Crystal, Space group, Case, Method, Remark, E_form [eV]
SnIn2Br2I2, "P-1, No. 2", "Sn_In× defect, relative to the pure elements, supercell of 35 atoms", DFT-r2SCAN, doubtful: it includes the strain energy of another functional's geometry, 1.53
TiMo2NbS8, Imm2, "neutral Mo vacancy, 24-atom cell, from the pure elements", rVV10, "doubtful: the cell, or its vacuum, may be too small for this result", 5.53
InCa4Sb, "P4/mmm, No. 123", "Vac_In× defect, relative to the pure elements, supercell of 24 atoms", DFT-HSE06, doubtful: it includes the strain energy of another functional's geometry, 2.72
BaMnIrAs2, I-4m2, "neutral Mn vacancy, 25-atom cell, from the pure elements", PET-OMat-S (machine-learned potential), not the ground state, 0.55